First-principles data

| formula | symmetry | case | theory | remark | result |
|---|---|---|---|---|---|
| NbTi$_{2}$Sn$_{2}$S$_{10}$ | C2/m | - | r2SCAN+D3(BJ) | - | mean interlayer spacing ⟨d⟩ 5.779 Å |
| Ni$_{3}$Cu$_{7}$(100) slab | C2/m | 12.4 Å slab | HSE06 hybrid DFT | - | electronic density of states near the Fermi level (within about 0.2 eV) 0.276 states/eV per atom |
| CoPt$_{2}$Cu$_{4}$(100) slab | Immm | 5.3 Å slab | WC | - | electronic density of states near the Fermi level (within about 0.2 eV) 0.850 states/eV per atom; spin polarisation in the vicinity of the Fermi level -65.48 %; largest local magnetic moment (spin contribution) 1.997 μ_B |
| Lu$_{2}$W$_{3}$O$_{12}$ | C2/c | - | B1WC | - | median of the optical transition energies 9.525 eV |
| Mg2Sn2GeO8 | C2/m | (100) surface, 15.0 Å film | r2SCAN+rVV10 | - | electron affinity 3.26 eV |
| K$_{5}$AuBi$_{2}$ | R$\bar{3}$m | neutral gold on the bismuth site (AuBi), calculated in a cell of 32 atoms | HSE06 hybrid DFT | doubtful: the k-mesh, or the interpolation on it, may be too coarse | calculated maximum bandgap in the neighbourhood of the Fermi energy 0.365 eV; total magnetic moment per cell 2 μ_B; largest local magnetic moment (spin contribution) 0.127 μ_B |
| TiTa$_{3}$W$_{2}$N$_{6}$ | P3m1 | - | DFT (PBEsol) | - | electronic density of states near the Fermi level (within about 0.4 eV) 0.362 states/eV per atom; spin polarisation in the vicinity of the Fermi level -3.24 %; largest local magnetic moment (spin contribution) 0.107 μ_B |
| CrPd3Au2 | C2/m | - | BEEF-vdW | not the ground state | electronic density of states near the Fermi level (within about 0.4 eV) 0.779 states/eV per atom; spin polarisation in the vicinity of the Fermi level 52.39 %; largest local magnetic moment (spin contribution) 3.147 μ_B |
| TiAgAl2 | P4mm | (110) surface, 4.2 Å film | DFT (PBEsol) | - | E$_{vac}$ − E$_{F}$ 4.11 eV |
| Y$_{2}$VAsO$_{8}$(100) slab | I$\bar{4}$m2 | 3.5 Å slab | vdW-DF-cx | - | electron affinity 3.51 eV |
| LiFeCl$_{4}$ | I$\bar{4}$ | zinc incorporated on the lithium sublattice (ZnLi), 1 out of 5 | r2SCAN meta-GGA | - | cell length a 5.492 Å; length of lattice vector c 10.43 Å; mean distance between the dopant and its 4 nearest neighbours 2.281 Å; relative change in mean atomic volume -0.649 % |
| Hf2Ti2C3N | R-3m | (11-20) surface, 6.3 Å film | r2SCAN meta-GGA | - | electronic density of states near the Fermi level (within about 0.2 eV) 0.402 states/eV per atom |
| Ni$_{3}$Sn$_{2}$ | C2/m | arsenic incorporated on the tin sublattice (AsSn) (6-fold site), 1 out of 12 | DFT-LDA | doubtful: it includes the strain energy of another functional's geometry | substitutional energy 0.10 eV |
| HfVBr6 | P-31m | neutral Hf interstitial, 24-atom cell | CAM-B3LYP | doubtful | calculated maximum bandgap in the neighbourhood of the Fermi energy 3.803 eV; calculated highest occupied to lowest unoccupied eigenvalue gap 3.803 eV |
| Sr$_{2}$ZnTe$_{2}$F$_{2}$ | P$\bar{4}$m2 | - | DFT (PBEsol) | - | calculated maximum bandgap in the neighbourhood of the Fermi energy 1.794 eV; calculated highest occupied to lowest unoccupied eigenvalue gap 1.794 eV |
| Na$_{2}$HgSe$_{2}$(100) slab | I4/mmm | 10.6 Å slab | HSE06 hybrid DFT | - | average nearest-neighbor distance 2.589 Å; vertical distance between the film's topmost and bottommost nuclei 8.761 Å; shortest interatomic contact 2.417 Å |
| Au$_{3}$InAl(010) slab | P2$_{1}$/m | 4.3 Å slab | PET-MAD-S 1.6 (machine-learned potential) | - | surface formation energy 0.82 J/m2 |
| Rb$_{2}$TiCl$_{4}$Br$_{2}$ | I4/mmm | - | r2SCAN+D3(BJ) | - | cell volume per atom 28.4 Å3/atom |
| Ba2IrPt3Ge4 | P-4m2 | Sr substituting for Ba, 1 in 8 | r2SCAN+SOC | doubtful: it includes the strain energy of another functional's geometry | substitutional energy -0.26 eV |
| CuAg3Sb4 | Cm | - | r2SCAN meta-GGA | doubtful: it includes the strain energy of another functional's geometry | E$_{form}$ 0.20 eV per atom |
| Pt2NiAg | P4/mmm | - | r2SCAN meta-GGA | - | calculated band gap 0.00 eV |
| HfPtPd$_{2}$Te$_{8}$ | P3m1 | neutral native tellurium interstitial ($\mathrm{Te_{i}}$), calculated in a cell of 36 atoms | r2SCAN-L | - | electronic density of states near the Fermi level (within about 0.4 eV) 0.406 states/eV per atom |
| Hf$_{4}$Zr$_{4}$MoW$_{3}$Ir$_{4}$ | P$\bar{4}$3m | - | DFT-LDA | - | cell volume per atom 16.9 Å3/atom |
| Co$_{4}$Cu$_{5}$ | I4/mmm | - | vdW-DF-C09 | - | electronic density of states near the Fermi level (within about 0.4 eV) 0.881 states/eV per atom; spin polarisation in the vicinity of the Fermi level -63.40 %; largest local magnetic moment (spin contribution) 1.587 μ_B |